Computed values

At the r2SCAN + harmonic transition-state theory level, a Si dangling bond (backed by two Si and one Ge, a centre of the Pb family) near the interface of SiO2 on strained Si0.5Ge0.5(001), lattice-matched in-plane to Si (0.9 Å into the Si0.5Ge0.5 from interface 1, total charge 0, reaction: Si-H → bare Si + H on a nearby anion) (remark: one path at one site in one model; only H's modes are counted; no tunnelling; the same calculation in HSE06 missed its lab check) shows a forward-rate isotope ratio, H over D, at T = 125 °C of 2.1 and a forward-rate isotope ratio, H over D, at T = 400 °C of 1.7.